Calculated properties

Calculations on trigonal CdMgO10Zn8 (space group No. 156) with MACE-MPA-0 (machine-learned potential) yield a wavenumber of the lowest-lying optical phonon at the Brillouin zone centre (negative if imaginary) of 27.68 cm⁻¹.

Calculations on orthorhombic MgPb2S2Se (space group No. 71) with PET-MAD-S 1.6 (machine-learned potential) yield a wavenumber of the lowest-lying optical phonon at the Brillouin zone centre (negative if imaginary) of 48.79 cm⁻¹.

With PW91, we obtain for trigonal Hg3S2Se (space group No. 156) a wavenumber of the lowest-lying optical phonon at the Brillouin zone centre (negative if imaginary) of 20.06 cm⁻¹.

Calculations on hexagonal MoSeTe (space group No. 187) with DFT (LDA) yield a wavenumber of the lowest-lying optical phonon at the Brillouin zone centre (negative if imaginary) of 29.97 cm⁻¹.

With GFN1-xTB (tight binding), we obtain for Ga5AlN6 (space group R3) a wavenumber of the lowest-lying optical phonon at the Brillouin zone centre (negative if imaginary) of 99.28 cm⁻¹.

With PET-MAD-S 1.6+D3(BJ) (machine-learned potential), we obtain for rhombohedral AlGa3In3P7 (space group No. 160) a wavenumber of the lowest-lying optical phonon at the Brillouin zone centre (negative if imaginary) of 34.94 cm⁻¹.

With DFT-r2SCAN, we obtain for trigonal BaGa2H2 (space group No. 164) (+1.5% uniaxial strain along [0001]) a wavenumber of the lowest-lying optical phonon at the Brillouin zone centre (negative if imaginary) of 94.88 cm⁻¹.

Calculations on trigonal Ga3InS4 (space group No. 156) with PBE+D3(BJ) yield a wavenumber of the lowest-lying optical phonon at the Brillouin zone centre (negative if imaginary) of 21.66 cm⁻¹.

Calculations on Ge3As4 (space group P63) with SevenNet-0 (machine-learned potential) yield a wavenumber of the lowest-lying optical phonon at the Brillouin zone centre (negative if imaginary) of 18.01 cm⁻¹.

With SevenNet-0 (machine-learned potential), we obtain for tetragonal BaCaCl2F2 (space group No. 99) a wavenumber of the lowest-lying optical phonon at the Brillouin zone centre (negative if imaginary) of 62.30 cm⁻¹.

Calculations on tetragonal Al2CoNi (space group No. 123) (at 3 GPa) with PET-OMAD-S (machine-learned potential) yield a wavenumber of the lowest-lying optical phonon at the Brillouin zone centre (negative if imaginary) of 187.8 cm⁻¹.

Calculations on rhombohedral Cu2O (space group No. 166) (-1.2% uniaxial strain along [1-100]) with PET-OMAD-S (machine-learned potential) yield a wavenumber of the lowest-lying optical phonon at the Brillouin zone centre (negative if imaginary) of 90.50 cm⁻¹.

With DFT-PBE, we obtain for trigonal Cd2SeTe (space group No. 156) (+0.75% biaxial strain in the (0001) plane) a wavenumber of the lowest-lying optical phonon at the Brillouin zone centre (negative if imaginary) of 31.12 cm⁻¹.

Calculations on tetragonal Si2Ta (space group No. 139) (on the lattice of WSi2) with DFT-PBE (remark: doubtful: differences from other cells or methods may come from unequal k-meshes, smearings or other settings) yield a wavenumber of the lowest-lying optical phonon at the Brillouin zone centre (negative if imaginary) of 294.4 cm⁻¹.

With PET-OMat-S (machine-learned potential), we obtain for trigonal BaGaGeH (space group No. 156) a wavenumber of the lowest-lying optical phonon at the Brillouin zone centre (negative if imaginary) of 101.5 cm⁻¹.

Calculations on tetragonal AlGaP2 (space group No. 115) with GFN1-xTB (tight binding) yield a wavenumber of the lowest-lying optical phonon at the Brillouin zone centre (negative if imaginary) of 83.41 cm⁻¹.